DFT results

compound	space group	method	remark	energy relative to the composition-weighted average of RuB<sub>2</sub> and RuC<sub>2</sub> in their Pmmn forms [meV per atom]
Ru2BC3	Fmm2	DFT-r2SCAN	doubtful: the cell and its end members may not have kept one structure	86.33